Calculated properties

Compound, Symmetry, System, Theory, Remark, Highest-frequency Γ mode without LO–TO splitting [cm⁻¹]
In6As5N, "P31m, trigonal", -0.5% biaxial strain in the (10-10) plane, CHGNet 0.3.0+D3(BJ) (machine-learned potential), without LO-TO splitting, 357
CsLiMgO2, "C2/m, monoclinic", -, HSE, without LO-TO splitting, 574